Computed values

Formula, Symmetry, Case, Theory, Remark, Result
wurtzite zinc sulphide, -, starting from the wurtzite structure, r²SCAN, doubtful: it includes the strain energy of another functional's geometry, energy relative to the P63mc (form 1) phase 0.91 meV/atom
In2BP2As, I-4m2, -, PBEsol, -, enthalpy of formation 0.10 eV per atom
MnBa2B6O12, R-3, -, PBE+U, -, magnetic moment per atom 0.24 μB/atom
MnMgF4, Cmmm, uniaxial [010] strain of +1%, RPBE, -, largest local spin magnetic moment μ_spin 4.673 μB; energy relative to the unstrained structure 0.596 meV/atom; uniaxial stress (tension positive) 1.496 GPa